MACE-MPA-0 (machine-learned potential) gives LiZrCoSi [P-43m] a transverse speed of sound in a polycrystal of 3.199 km/s and an elastic Debye temperature of 448.1 K.

r2SCAN predicts that rhombohedral Mo2W5 [R-3m] has a density of 16.64 g/cm³, a mean distance to the nearest neighbour of 2.740 Å, a lattice constant a of 4.473 Å, a lattice constant c of 19.20 Å and a mean distance from the Mo site to its 8 nearest neighbours of 2.740 Å.

r²SCAN+D3(BJ) predicts that triclinic ordered Hf0.25Ti0.25Zr0.5Se0.5Te1.5 [P1] has a density of states within about 0.4 eV of the Fermi level of 0.271 states/eV per atom.

PBEsol+DMFT predicts that monoclinic ferric sulfide (Fe2S3) [P21/m] has a largest lasting moment of a d shell in the paramagnet of 0.493 μB, a largest instantaneous moment of a d shell of 1.757 μB and a mass enhancement of the quasiparticles of 1.479.

GLLB-SC gives orthorhombic Zn3SeTe2 [C222] (biaxially strained by +0.75% in the (001) plane) a mean electron effective mass of 0.06 electron masses.

PBEsol predicts that Ca3Al3Sn2VO14 [P321] has a formation energy of -2.6 eV per atom.

SCAN gives trigonal CaMnF6 [P312] a calculated band gap of 3.9 eV.

TASK predicts that Co2PdSi2 [P4/mbm] (+1.2% biaxial strain in the (100) plane) has a density of states within about 0.2 eV of the Fermi level of 0.498 states/eV per atom.